We ran PBE on 3C-CGe and found that its mean atomic volume is 12.2 Å³ per atom.

When cubic Ac (Fm-3m) is calculated with LDA, the DOS within ~0.4 eV of EF is 1.577 states/eV per atom.

When Bi substituting for S in Ga2SeS (P-6m2) (1 in 8) is calculated with rev-vdW-DF2, the substitution energy E_sub is 2.55 eV.

When CdSc2O4 (R3m) is calculated with PBE, the theoretical largest spacing between adjacent energy levels near the Fermi level is 3.028 eV and the theoretical energy gap between occupied and unoccupied states is 3.028 eV.

When triclinic GeN4O2Si2Ti (P1) is calculated with PBEsol (remark: doubtful), the orientationally averaged effective hole mass (harmonic average) is 1.772 mₑ.

When the (010) surface of HfNb2CN2 (Imm2) (8.8 Å film) is calculated with PBEsol, the DOS within ~0.2 eV of EF is 0.383 states/eV per atom.

When the (001) surface of orthorhombic NiGe (Pnma) (8.6 Å film) is calculated with LDA, the theoretical electronic band gap is 0.00 eV.

We ran PBE+D3(BJ) on monoclinic ordered Na0.5Li0.5O2 (P2/m) (remark: doubtful: it includes the strain energy of another functional's geometry) and found that its enthalpy of formation is -0.86 eV per atom.